When an iron-for-hafnium substitution in monoclinic hafnium oxide in No. 14 (total spin moment of 5 μB in the +1 charge state and 4 μB in the 0 charge state) is calculated with r2SCAN (remark: the spin is unsure; one charge would lose its carrier to a band; such values missed their lab check), the effective mode energy in charge state +1, one-dimensional +1/0 configuration coordinate is 20 meV, the ΔE_rel at q = 0, initial geometry q = +1 is 0.93 eV, the Huang-Rhys parameter for charge state 0, from the relaxed geometry of charge state +1 is 25, the effective mode energy in charge state 0, one-dimensional +1/0 configuration coordinate is 29 meV and the PL FWHM (0 K, electron capture, initial charge +1) is 0.52 eV.